Within PBEsol, La on Zr's site in a stack of amorphous ZrO2 between TiN(001) electrodes with 5.2 more O per nm² (2.7 Å from the electrode's outer plane at interface 1, at a site bonded to 1 N + 6 O, 8.6×10¹³ per cm²) (remark: one site in one model) is found to have a defect-to-electrode electron transfer (Bader charge analysis) of -0.33 and a Bader charge on La of 2.05 e. Within LAK, Mg-substituted Hf site in an a-HfO2 layer stack contacted by TiN(001) electrodes (2.4 Å from the electrode's outer plane at interface 1, at a site bonded to 1 N + 5 O, 8.6×10¹³ per cm²) (remark: one site in one model) is found to have a defect-to-electrode electron transfer (Bader charge analysis) of -0.93 and a Bader charge on Mg of 1.76 e. Within LAK, the O vacancy in W(110)/a-Al2O3/W(110) with Δn_O = +6.2 nm⁻² (5.7 Å from the electrode's outer plane at interface 2, in the amorphous Al2O3, at a site bonded to 3 Al, 8.8×10¹³ per cm²) (remark: one site in one model; unstable Bader basins) is found to have a defect-to-electrode electron transfer (Bader charge analysis) of 0.01. Within PBEsol, C interstitial in a metal–insulator–metal stack of amorphous Al2O3 with Ru(0001) electrodes (1.1 Å from the electrode's outer plane at interface 1, 10.5×10¹³ per cm²) (remark: one site in one model) is found to have a defect-to-electrode electron transfer (Bader charge analysis) of -0.56 and a Bader charge on C of -0.62 e.